Simulation summary

formula & theory & remark & static k value \\
\hline
SiBON glass (27.9 at.% Si, 10.9 at.% B, 39.2 at.% O and 22 at.% N) & r2SCAN meta-GGA & a learned potential made the glass & 4.96 \\
SiMgBON glass (21.5 at.% Si, 15.9 at.% Mg, 3.3 at.% B, 50.5 at.% O and 8.9 at.% N) & r2SCAN meta-GGA & a learned potential made the glass & 6.93 \\
hafnium scandium oxide glass (Hf0.53Sc0.47O1.765) & r2SCAN meta-GGA & a learned potential made the glass & 19.9 \\
Te-As-Se glass (31 at.% As and 19 at.% Se, balance Te) & r2SCAN meta-GGA & a learned potential made the glass & 22.1 \\
zirconium hafnium lanthanum oxide glass (Zr0.49Hf0.27La0.24O1.88) & r2SCAN meta-GGA & a learned potential made the glass & 25.3 \\
AlHfON glass (30.1 at.% Al, 10.6 at.% Hf, 45.7 at.% O and 13.7 at.% N) & r2SCAN meta-GGA & a learned potential made the glass & 12.3 \\
Y-doped Al2O3 glass (22 cation % Y) & r2SCAN meta-GGA & a learned potential made the glass & 9.50 \\
Se-As-Sn glass (7 at.% As and 7 at.% Sn, balance Se) & r2SCAN meta-GGA & a learned potential made the glass & 9.93 \\
amorphous Al67La33 oxynitride with 38% N & r2SCAN meta-GGA & a learned potential made the glass & 16.7 \\
amorphous (SnO$_{2}$)$_{0.598}$(ZrO$_{2}$)$_{0.227}$(HfO$_{2}$)$_{0.144}$(In$_{2}$O$_{3}$)$_{0.031}$ & r2SCAN meta-GGA & a learned potential made the glass & 16.6 \\
hafnium zirconium yttrium oxide glass (Hf0.52Zr0.33Y0.15O1.925) & r2SCAN meta-GGA & a learned potential made the glass & 19.6 \\
Al-Hf-O glass (cation ratio Al:Hf = 81:19) & r2SCAN meta-GGA & a learned potential made the glass & 10.1 \\
amorphous Zr44Si29Hf27 oxide & r2SCAN meta-GGA & a learned potential made the glass & 15.0 \\
amorphous Si53Al47 oxynitride with 49% N & r2SCAN meta-GGA & a learned potential made the glass & 8.17 \\
Te-Ge-Se glass (33 at.% Ge and 22 at.% Se, balance Te) & r2SCAN meta-GGA & a learned potential made the glass & 21.4 \\
amorphous Sn69In26Zn5 oxide & r2SCAN meta-GGA & a learned potential made the glass & 14.6 \\
SiZrON glass (36.4 at.% Si, 4.5 at.% Zr, 13.6 at.% O and 45.5 at.% N) & r2SCAN meta-GGA & a learned potential made the glass & 9.56 \\
SiAlCaON glass (26.8 at.% Si, 13 at.% Al, 2.1 at.% Ca, 24.4 at.% O and 33.7 at.% N) & r2SCAN meta-GGA & a learned potential made the glass & 7.97 \\
tin gallium zinc oxide glass (Sn0.46Ga0.35Zn0.19O1.635) & r2SCAN meta-GGA & a learned potential made the glass & 13.9 \\
amorphous Zr85Ta9Si6 oxide & r2SCAN meta-GGA & a learned potential made the glass & 22.2 \\
amorphous Si51Al49 oxynitride with 31% N & r2SCAN meta-GGA & a learned potential made the glass & 7.55 \\
amorphous Sn33In30Zn26Ga11 oxide & r2SCAN meta-GGA & a learned potential made the glass & 15.4 \\
Al-Y-O glass (cation ratio Al:Y = 68:32) & r2SCAN meta-GGA & a learned potential made the glass & 11.7 \\
zinc gallium tin tungsten oxide glass (Zn0.42Ga0.3Sn0.14W0.14O1.57) & r2SCAN meta-GGA & a learned potential made the glass & 12.0 \\
SiBON glass (31.3 at.% Si, 8.8 at.% B, 27.5 at.% O and 32.3 at.% N) & r2SCAN meta-GGA & a learned potential made the glass & 5.56 \\
Te-Ga-Sb glass (23 at.% Ga and 7 at.% Sb, balance Te) & r2SCAN meta-GGA & a learned potential made the glass & 24.8 \\
indium aluminum gallium tin oxide glass (In0.36Al0.26Ga0.24Sn0.14O1.57) & r2SCAN meta-GGA & a learned potential made the glass & 13.1 \\
SiYON glass (34.5 at.% Si, 5.2 at.% Y, 27.8 at.% O and 32.6 at.% N) & r2SCAN meta-GGA & a learned potential made the glass & 8.09 \\
tantalum titanium oxide glass (Ta0.55Ti0.45O2.275) & r2SCAN meta-GGA & a learned potential made the glass & 23.6 \\
tantalum hafnium titanium oxide glass (Ta0.72Hf0.2Ti0.08O2.36) & r2SCAN meta-GGA & a learned potential made the glass & 17.2 \\
ITZO glass (Zn:Sn:In = 43:37:20) & r2SCAN meta-GGA & a learned potential made the glass & 16.4 \\
LaYAlON glass (23.9 at.% La, 10.6 at.% Y, 9.8 at.% Al, 34 at.% O and 21.7 at.% N) & r2SCAN meta-GGA & a learned potential made the glass & 23.2 \\